First-principles data

Task: estimate the LAK result for Ba1 F7 H1 Pb1 Sr2 in Pm, #6 (remark: doubtful: it includes the strain energy of another functional's geometry).
Answer: energy of mixing from Sr3BaHF7 and Pb3BaHF7 in the Amm2 structure -9.661 meV/atom